Calculated properties

Q: What does PBE+D3(BJ) give for NbMo3S8 in No. 44 (-0.8% uniaxial strain along [100])?
A: The lattice parameter along the a axis is 3.164 Å, the length of lattice vector b is 23.84 Å, the lattice parameter c is 5.537 Å, the ρ is 5.066 g/cm^3, the mean nearest-neighbor separation is 2.405 Å and the minimum distance from Nb to its nearest neighbors is 2.430 Å.

Task: estimate the vdW-DF2 result for pyrochlore Lu2Ti2O7 (at 4 GPa).
Answer: electron effective mass m* 1.08 m_0

Task: estimate the r2SCAN result for WTiCN in No. 164 (+1.5% biaxial strain in the (0001) plane) (remark: doubtful: it includes the strain energy of another functional's geometry).
Answer: energy difference ΔE with respect to the unstrained lattice -2.457 meV atom⁻¹

Task: estimate the r2SCAN+SOC result for TaNb3P4 in No. 166 (remark: doubtful: it includes the strain energy of another functional's geometry).
Answer: formation energy -0.65 eV/atom

Task: estimate the PBEsol result for MnFeNi2 in No. 44 (+1.5% biaxial strain in the (001) plane).
Answer: atomic volume 10.8 Å³/atom

Q: What does PET-OMat-S (machine-learned potential) give for HfGe2Si3N8 in No. 8 (+0.8% uniaxial strain along [001])?
A: The energy difference ΔE with respect to the unstrained lattice is 0.767 meV atom⁻¹ and the uniaxial tensile stress (negative in compression) is 3.000 GPa.

Task: estimate the HSE06@PBE result for InGaAl2P4 in P3m1.
Answer: calculated energy band gap 1.98 eV

Task: estimate the rigid-ion Morse (force field) result for MgCaO2 in No. 166.
Answer: atomic volume 11.5 Å³/atom